Computed values

r²SCAN gives the Σ17 (410)[001] symmetric tilt grain boundary in diamond-structure germanium (remark: from thin grains and few k-points, so it can be tenths of an eV off) a highest occupied level relative to the bulk valence band maximum of -0.28 eV and a lowest empty level relative to the bulk conduction band minimum of -0.08 eV.

GGA-PBEsol predicts that the Σ15 (5-12)[11-2] symmetric tilt grain boundary in rock-salt MgO (remark: from thin grains and few k-points, so it can be tenths of an eV off) has a highest occupied level relative to the bulk valence band maximum of 0.12 eV and a lowest empty level relative to the bulk conduction band minimum of -1.26 eV.

r²SCAN gives the (-311) twin boundary in monoclinic HfO2 (remark: from thin grains and few k-points, so it can be tenths of an eV off; the two grains' band edges are offset, which narrows the gap) a highest occupied level relative to the bulk valence band maximum of 0.16 eV and a lowest empty level relative to the bulk conduction band minimum of -0.17 eV.

GGA-PBEsol predicts that the Σ3 (10-10) twin boundary in corundum Al2O3 (remark: from thin grains and few k-points, so it can be tenths of an eV off) has a highest occupied level relative to the bulk valence band maximum of 0.54 eV and a lowest empty level relative to the bulk conduction band minimum of 0.00 eV.

r²SCAN gives the (101) twin boundary in β-Ga2O3 (remark: from thin grains and few k-points, so it can be tenths of an eV off) a highest occupied level relative to the bulk valence band maximum of 0.05 eV and a lowest empty level relative to the bulk conduction band minimum of -0.06 eV.

r²SCAN gives the Σ83 (735)[11-2] symmetric tilt grain boundary in diamond-cubic Si (remark: from thin grains and few k-points, so it can be tenths of an eV off) a highest occupied level relative to the bulk valence band maximum of -0.10 eV and a lowest empty level relative to the bulk conduction band minimum of 0.23 eV.

GGA-PBEsol predicts that the Σ7 (321)[-111] symmetric tilt grain boundary in diamond-cubic C (remark: from thin grains and few k-points, so it can be tenths of an eV off; the cell has a built-in field) has a highest occupied level relative to the bulk valence band maximum of -0.12 eV and a lowest empty level relative to the bulk conduction band minimum of -0.40 eV.

r²SCAN predicts that the (401)[010] STGB in rutile TiO<sub>2</sub> (remark: from thin grains and few k-points, so it can be tenths of an eV off; the two grains' band edges are offset, which narrows the gap; may depend on the cell's size; a lower structure may exist; the boundary is a wide layer) has a highest occupied level relative to the bulk valence band maximum of -0.21 eV and a lowest empty level relative to the bulk conduction band minimum of 0.11 eV.